formula & space group & system & functional & result \\
\hline
monoclinic Cr₂F₅ & #15 & - & r2SCAN+U & calculated E_g 1.2 eV \\
orthorhombic CeNb₃O₉ & #47 & U: 5, valence: 3 & r2SCAN+U, with Ce³⁺ and U = 5 eV & r2SCAN+U energy of the highest occupied 4f state -0.3 eV; position of the lowest unoccupied 4f level (r2SCAN+U) 5.6 eV \\